According to binary-encounter-Bethe (BEB) theory on Hartree-Fock orbitals with an ωB97M-V threshold, gaseous SiEt(NMe2) (name: (dimethylamido)(ethyl)silicon) (remark: not checked against measurements) has a peak total electron-impact ionisation cross-section of 16.8 Å² and an electron energy at the peak of the ionisation cross section of 70 eV. At the binary-encounter-Bethe (BEB) theory on Hartree-Fock orbitals with an ωB97M-V threshold level, gaseous Si(NCO)3 (name: tris(isocyanato)silicon) (remark: not checked against measurements) shows a peak total electron-impact ionisation cross-section of 13.9 Å² and an electron energy at the peak of the ionisation cross section of 93 eV. According to binary-encounter-Bethe (BEB) theory on Hartree-Fock orbitals with an ωB97M-V threshold, gaseous (CF3)2C=CH2 (name: hexafluoroisobutene) has a peak total electron-impact ionisation cross-section of 11.6 Å². According to binary-encounter-Bethe (BEB) theory on Hartree-Fock orbitals with an ωB97M-V threshold, gaseous SnCl2(OH)2 (name: dichlorodihydroxotin) (remark: not checked against measurements) has a peak total electron-impact ionisation cross-section of 12.0 Å² and an electron energy at the peak of the ionisation cross section of 80 eV. According to binary-encounter-Bethe (BEB) theory on Hartree-Fock orbitals with an ωB97M-V threshold, gaseous Si(vinyl)3 (name: trivinylsilicon) (remark: not checked against measurements) has a peak total electron-impact ionisation cross-section of 17.8 Å² and an electron energy at the peak of the ionisation cross section of 69 eV. At the binary-encounter-Bethe (BEB) theory on Hartree-Fock orbitals with an ωB97M-V threshold level, gaseous AlMe(vinyl) (name: methyl(vinyl)aluminium) (remark: not checked against measurements) shows a peak total electron-impact ionisation cross-section of 11.6 Å² and an electron energy at the peak of the ionisation cross section of 64 eV. According to binary-encounter-Bethe (BEB) theory on Hartree-Fock orbitals with an ωB97M-V threshold, gaseous W(OMe)2 (name: dimethoxotungsten) (remark: not checked against measurements; Hartree-Fock's electronic state may differ from DFT's; a ground state's spin is unsure) has a peak total electron-impact ionisation cross-section of 13.8 Å² and an electron energy at the peak of the ionisation cross section of 76 eV. At the binary-encounter-Bethe (BEB) theory on Hartree-Fock orbitals with an ωB97M-V threshold level, gaseous CCl2Br (name: bromodichloromethyl radical) (remark: not checked against measurements) shows a peak total electron-impact ionisation cross-section of 11.5 Å² and an electron energy at the peak of the ionisation cross section of 70 eV. According to binary-encounter-Bethe (BEB) theory on Hartree-Fock orbitals with an ωB97M-V threshold, gaseous WSF3 (name: trifluorosulfidotungsten) (remark: not checked against measurements; Hartree-Fock's electronic state may differ from DFT's) has a peak total electron-impact ionisation cross-section of 9.55 Å² and an electron energy at the peak of the ionisation cross section of 92 eV. At the binary-encounter-Bethe (BEB) theory on Hartree-Fock orbitals with an ωB97M-V threshold level, gaseous GaF (name: gallium monofluoride) shows a peak total electron-impact ionisation cross-section of 3.87 Å². According to binary-encounter-Bethe (BEB) theory on Hartree-Fock orbitals with an ωB97M-V threshold, gaseous TiCl(NMe2)2 (name: chlorobis(dimethylamido)titanium) (remark: not checked against measurements; Hartree-Fock's electronic state may differ from DFT's) has a peak total electron-impact ionisation cross-section of 21.8 Å² and an electron energy at the peak of the ionisation cross section of 76 eV. At the binary-encounter-Bethe (BEB) theory on Hartree-Fock orbitals with an ωB97M-V threshold level, gaseous SnS (name: tin monosulfide) shows a peak total electron-impact ionisation cross-section of 9.15 Å².